DFT results

## (10-10)-oriented IrRh2CoAl4 surface in No. 166, 4.8-Å-thick slab
HSE results
net magnetic moment μ: 0.19 μ_B/atom

## HfZr3Co4Ni4In4 in No. 215
HSE results
net magnetic moment μ: 0.50 μ_B/atom

## (001)-oriented VMo2 surface in No. 139, 4.6-Å-thick slab
rev-vdW-DF2 results
net magnetic moment μ: 0.29 μ_B/atom

## YNp3Sb4 in Pm-3m
r²SCAN results
net magnetic moment μ: 1.49 μ_B/atom

## FeCo3Ge in No. 63
HSE03 results
net magnetic moment μ: 1.56 μ_B/atom

## Fe3Ni3Pt8In2 in No. 42
GGA-PBEsol results
net magnetic moment μ: 0.80 μ_B/atom

## (100)-oriented UIr2Ge2 surface in No. 129, 8.3-Å-thick slab
GGA-PBEsol results
remark: not the ground state
net magnetic moment μ: 0.32 μ_B/atom

## (100)-oriented paramontroseite vanadium dioxide surface in No. 62, 4.6-Å-thick slab
WC results
net magnetic moment μ: 0.33 μ_B/atom

## Cu2PdCo4Pt in P4/mmm
GGA-PBEsol results
net magnetic moment μ: 0.94 μ_B/atom

## Ba4ZrRu3O12 in No. 166
BEEF-vdW results
net magnetic moment μ: 0.20 μ_B/atom

## (001)-oriented Ir2NiO6 surface in No. 136, 13.9-Å-thick slab
HSE12s results
net magnetic moment μ: 0.37 μ_B/atom

## SrPdMnGe2 in No. 119
HSE results
net magnetic moment μ: 0.75 μ_B/atom